We ran r2SCAN meta-GGA on stillwellite-type BaBPO<sub>5</sub> (10-10) (terminated by half a layer of O, with half a layer of O and BaP beneath) and found that its E<sub>surf</sub> is 0.55 J/m².
We ran r2SCAN meta-GGA on L12 InPt<sub>3</sub> (110) (terminated by half a layer of PtIn, with 2 Pt beneath) and found that its E<sub>surf</sub> is 1.70 J/m².
When Sn<sub>2</sub>CaSrO<sub>6</sub> (010) in Pmn2<sub>1</sub> (terminated by 2 O, with Ca beneath) is calculated with r2SCAN meta-GGA, the E<sub>surf</sub> is 1.44 J/m².
When Hf<sub>3</sub>BN<sub>2</sub> (011) in Immm (terminated by half a layer of Hf, with N, Hf and B beneath) is calculated with r2SCAN meta-GGA, the E<sub>surf</sub> is 2.67 J/m².
We ran r2SCAN meta-GGA on NiVSi (001) in Pnma (V-terminated, with Si beneath) and found that its E<sub>surf</sub> is 2.55 J/m².
When Rh<sub>6</sub>Mg<sub>5</sub>Y (001) in Cmmm (terminated by half a layer of YMg<sub>2</sub>, with 3 Rh beneath) is calculated with r2SCAN meta-GGA, the E<sub>surf</sub> is 1.97 J/m².
We ran r2SCAN+rVV10 on La<sub>4</sub>AsS<sub>3</sub> (100) in I4/mmm (La<sub>4</sub>AsS<sub>3</sub>-terminated, with La<sub>4</sub>AsS<sub>3</sub> beneath) and found that its E<sub>surf</sub> is 0.81 J/m².
When BiNiLa<sub>2</sub> (001) in Pnma (La-terminated, with Bi beneath) is calculated with r2SCAN+rVV10, the E<sub>surf</sub> is 0.96 J/m².
We ran r2SCAN meta-GGA on the (111) surface of ZrRu3C in Pm-3m (ending in half a plane of C over ZrRu3) and found that its E<sub>surf</sub> is 2.67 J/m².
We ran r2SCAN meta-GGA on AgSrTeF (101) in P4/nmm (Te-terminated, with AgF beneath) and found that its E<sub>surf</sub> is 0.54 J/m².
We ran r2SCAN+rVV10 on Cs<sub>2</sub>GeCl<sub>6</sub> (110) in Fm-3m (terminated by 2 Cl, with Cs<sub>2</sub>GeCl<sub>2</sub> beneath) and found that its E<sub>surf</sub> is 0.22 J/m².
We ran r2SCAN+rVV10 on the (100) surface of TlAgTe in Pnma (ending in Te over Ag) and found that its E<sub>surf</sub> is 0.50 J/m².
When the (110) surface of Mg2Ni3O8 in C2/m (ending in O over O and Mg) is calculated with r2SCAN+U, the E<sub>surf</sub> is 1.60 J/m².
When the (111) surface of Zn2Ti3O8 in C2/m (ending in O over O and Ti) is calculated with r2SCAN meta-GGA, the E<sub>surf</sub> is 0.74 J/m².
When SnCuY<sub>3</sub>S<sub>7</sub> (11-20) in P6<sub>3</sub> (terminated by half a layer of Cu<sub>2</sub>Sn<sub>2</sub>S<sub>2</sub>, with YS<sub>2</sub> beneath) is calculated with r2SCAN meta-GGA, the E<sub>surf</sub> is 0.83 J/m².
We ran r2SCAN meta-GGA on Ag<sub>2</sub>Ca<sub>6</sub>Sr (20-1) in C2/m (Ca-terminated, with Ca and Ca beneath) and found that its E<sub>surf</sub> is 0.47 J/m².
When ZnBi<sub>2</sub>F<sub>12</sub> (011) in P-1 (F-terminated, with F and F beneath) is calculated with r2SCAN+rVV10, the E<sub>surf</sub> is 0.36 J/m².
When face-centered cubic Sm (110) (terminated by half a layer of Sm, with Sm beneath) is calculated with r2SCAN meta-GGA, the E<sub>surf</sub> is 1.00 J/m².
We ran r2SCAN meta-GGA on Mn<sub>2</sub>Hf (0001) in P6<sub>3</sub>/mmc (terminated by half a layer of Mn, with Hf beneath) and found that its E<sub>surf</sub> is 2.66 J/m².
When In<sub>2</sub>Ba<sub>4</sub>Te<sub>2</sub>S<sub>5</sub> (101) in P4/mbm (terminated by half a layer of S, with S and BaInS beneath) is calculated with r2SCAN+rVV10, the E<sub>surf</sub> is 0.70 J/m².
When TaCu<sub>2</sub>LaBa<sub>2</sub>O<sub>8</sub> (103) in P4/mmm (terminated by half a layer of O, with O beneath) is calculated with r2SCAN meta-GGA, the E<sub>surf</sub> is 0.96 J/m².
When the (100) face of paolovite (SnPd<sub>2</sub>) (Pd-terminated, with Pd and Sn beneath) is calculated with r2SCAN meta-GGA, the E<sub>surf</sub> is 1.05 J/m².
When Hg<sub>2</sub>Mg (101) in I4/mmm (Hg-terminated, with Mg beneath) is calculated with r2SCAN meta-GGA, the E<sub>surf</sub> is 0.60 J/m².
When Mo<sub>2</sub>Gd<sub>2</sub>C<sub>3</sub> (001) in C2/m (Mo-terminated, with C beneath) is calculated with r2SCAN meta-GGA, the E<sub>surf</sub> is 1.66 J/m².
When Cs<sub>4</sub>Re<sub>6</sub>C<sub>4</sub>N<sub>4</sub>S<sub>9</sub> (11-1) in P-1 (terminated by 2 N (out of CsN<sub>2</sub>S<sub>2</sub>), with Cs (out of Cs<sub>2</sub>S<sub>2</sub>), 2 C, CsS<sub>2</sub> (out of Cs<sub>2</sub>S<sub>2</sub>), 2 S, 2 Re, CsS<sub>2</sub> (out of CsN<sub>2</sub>S<sub>2</sub>) and CsN<sub>2</sub>S<sub>2</sub> beneath) is calculated with r2SCAN+rVV10, the E<sub>surf</sub> is 0.28 J/m².
We ran r2SCAN meta-GGA on HgEu (110) in Pm-3m (HgEu-terminated, with HgEu beneath) and found that its E<sub>surf</sub> is 0.69 J/m².
When C<sub>9</sub>H<sub>7</sub>AgBF<sub>4</sub>N<sub>7</sub> (001) in P2<sub>1</sub>/m (terminated by 2 F, with B beneath) is calculated with r2SCAN+rVV10, the E<sub>surf</sub> is 0.22 J/m².
We ran r2SCAN+rVV10 on La<sub>6</sub>P<sub>3</sub>SeS<sub>2</sub> (001) in C2/m (terminated by half a layer of P, with La and S beneath) and found that its E<sub>surf</sub> is 1.45 J/m².
We ran r2SCAN+U on VSnSr<sub>2</sub>O<sub>6</sub> (111) in P2<sub>1</sub>/c (terminated by O (out of 4 O), with 3 O (out of 4 O) and O beneath) and found that its E<sub>surf</sub> is 1.05 J/m².
When Pd<sub>2</sub>CeAs<sub>2</sub> (101) in I4/mmm (As-terminated, with Pd beneath) is calculated with r2SCAN meta-GGA, the E<sub>surf</sub> is 1.03 J/m².
We ran r2SCAN meta-GGA on the (010) surface of SrIn4 in C2/m (ending in SrIn4 over SrIn4) and found that its E<sub>surf</sub> is 0.52 J/m².
We ran r2SCAN meta-GGA on the (110) surface of Fe2VSn in Fm-3m (ending in Fe2VSn over Fe2VSn) and found that its E<sub>surf</sub> is 1.62 J/m².